Simulation summary

According to r2SCAN, trigonal ZnAgF6 [#163] has a number of 4d electrons per silver atom in filled states of 8.6, a VBM-referenced center of mass of the occupied Ag 4d partial DOS of -4.74 eV, a number of 3d electrons per zinc atom in filled states of 9.8, a VBM-referenced center of mass of the occupied Zn 3d partial DOS of -3.98 eV, a number of 2p electrons per fluorine atom in filled states of 5.6 and a VBM-referenced center of mass of the occupied F 2p partial DOS of -2.84 eV.
At the r2SCAN+rVV10 level, C15H16N2S [P-1] shows a number of 3p electrons per sulfur atom in filled states of 4.4 and a VBM-referenced center of mass of the occupied S 3p partial DOS of -1.14 eV.
At the r2SCAN level, orthorhombic Al3V13 [#38] shows a number of 3d electrons per vanadium atom in filled states of 4.0, a band center ε_3d − EF of occupied V states of -1.56 eV, a number of 3p electrons per aluminum atom in filled states of 2.6 and a band center ε_3p − EF of occupied Al states of -3.04 eV.
At the r2SCAN level, cubic BiCu6Y12 [#204] shows a number of 6p electrons per bismuth atom in filled states of 3.9 and a band center ε_6p − EF of occupied Bi states of -3.20 eV.
At the r2SCAN+rVV10 level, hexagonal PbTe [#194] shows a number of 6s electrons per lead atom in filled states of 2.0, a VBM-referenced center of mass of the occupied Pb 6s partial DOS of -8.17 eV, a number of 6p electrons per lead atom in filled states of 1.8, a number of 5s electrons per tellurium atom in filled states of 1.8, a VBM-referenced center of mass of the occupied Te 5s partial DOS of -11.20 eV and a number of 5p electrons per tellurium atom in filled states of 4.4.
According to r2SCAN, Ni4Ga3Al [P4/mmm] has a number of 3d electrons per nickel atom in filled states of 8.9, a band center ε_3d − EF of occupied Ni states of -2.25 eV, a number of 4s electrons per gallium atom in filled states of 1.1, a band center ε_4s − EF of occupied Ga states of -7.90 eV, a number of 4p electrons per gallium atom in filled states of 2.4 and a band center ε_4p − EF of occupied Ga states of -4.79 eV.
At the r2SCAN level, Zr2TiPtN [P4/mmm] shows a number of 4d electrons per zirconium atom in filled states of 2.9, a band center ε_4d − EF of occupied Zr states of -2.49 eV, a number of 3d electrons per titanium atom in filled states of 2.7, a band center ε_3d − EF of occupied Ti states of -1.84 eV, a number of 5d electrons per platinum atom in filled states of 8.9 and a band center ε_5d − EF of occupied Pt states of -3.46 eV.
According to r2SCAN+rVV10, C12H12N2S2 [P21/c] has a number of 2p electrons per carbon atom in filled states of 2.8, a VBM-referenced center of mass of the occupied C 2p partial DOS of -5.06 eV, a number of 1s electrons per hydrogen atom in filled states of 0.7, a VBM-referenced center of mass of the occupied H 1s partial DOS of -5.72 eV, a number of 2p electrons per nitrogen atom in filled states of 3.6 and a VBM-referenced center of mass of the occupied N 2p partial DOS of -3.45 eV.
According to r2SCAN+U, monoclinic Mn2BiSrO6 [#8] has a number of 6s electrons per bismuth atom in filled states of 1.8, a band center ε_6s − EF of occupied Bi states of -9.29 eV, a number of 6p electrons per bismuth atom in filled states of 1.3, a band center ε_6p − EF of occupied Bi states of -4.31 eV, a number of 3d electrons per manganese atom in filled states of 4.9 and a band center ε_3d − EF of occupied Mn states of -4.40 eV.
According to r2SCAN, hexagonal Zr5Sb3Se [#193] has a number of 4p electrons per selenium atom in filled states of 4.4 and a band center ε_4p − EF of occupied Se states of -5.39 eV.
At the r2SCAN level, ZnGaCr4S8 [F-43m] shows a number of 3d electrons per zinc atom in filled states of 10, a band center ε_3d − EF of occupied Zn states of -8.24 eV, a number of 4s electrons per gallium atom in filled states of 1.0, a band center ε_4s − EF of occupied Ga states of -9.23 eV, a number of 4p electrons per gallium atom in filled states of 1.6 and a number of 3d electrons per chromium atom in filled states of 4.7.
According to r2SCAN+U, monoclinic CoCrP2O8 [#11] has a number of 2p electrons per oxygen atom in filled states of 5.0 and a VBM-referenced center of mass of the occupied O 2p partial DOS of -3.72 eV.